First-principles data

Task: estimate the TPSS result for Nb₆PbGe (space group P-6m2, no. 187).
Answer: density of electronic states g(E) within roughly 0.2 eV on either side of the Fermi level 1.077 states/eV per atom